Calculated properties

Within r2SCAN, the (11-20) surface of OsTlO3 (R-3) (10.7 Å film) (remark: doubtful: the gap is so narrow that the bands may be crossed or inverted) is found to have a calculated direct band gap of 0.072 eV.

Within LDA, a neutral Ti-on-Be antisite in B2 BeTi (64-atom supercell, Be-rich conditions) (remark: doubtful: it includes the strain energy of another functional's geometry) is found to have an E$_f$ of 1.53 eV.

K2OsBr6 (C2/m) was studied in PBEsol, where its density of states within about 0.2 eV of the Fermi energy equals 0.541 states/eV per atom, its spin polarization ratio near the Fermi energy equals -97.54 % and its maximum local spin moment equals 1.262 Bohr magnetons.

A (001)-oriented surface of tetragonal ordered Mg$_{0.5}$Zn$_{0.5}$O (I4$_1$/amd) (6.4-Å-thick slab) was studied in HSEsol, where its electron affinity (EA) equals 2.69 eV.